First-principles data

PBE+U gives F2 O4 Se1 V2 [Imma] an E_form of -2.30 eV atom⁻¹.
PBE+U gives F5 Fe1 Na1 Rb2 [P4/mbm] an E_form of -2.66 eV atom⁻¹.